With PBEsol on r²SCAN+rVV10 geometries, we obtain for a free-standing rutile (P42/mnm) TiO2(110) slab with 6 cation layers (2×1 lateral cell (38 Å²), no adsorbates, 1 substitutional Ge at Ti sites, dopants in the subsurface cation layer) (remark: not checked against measurements) a solution energy (taking up rutile GeO2 and giving off rutile TiO2) of 0.273 eV per Ge and a change in the vacuum level difference across the slab relative to the undoped slab (surface closer to the dopants minus surface farther away) of -0.02 eV.
Calculations on a freestanding ZrO2 membrane with (101) faces and 6 cation layers, derived from the tetragonal P42/nmc polymorph (indexed on a 3.6 × 3.6 × 5.2 Å cell, with 2 H2O taken up on each face, doped with 1 Ge for Zr per 45 Å² cell, dopants in the middle layers) with PBEsol on r²SCAN+rVV10 geometries (remark: not checked against measurements) yield a Ge doping energy ΔE with uptake of GeO2 (rutile) and release of ZrO2 (monoclinic) of 0.277 eV per Ge.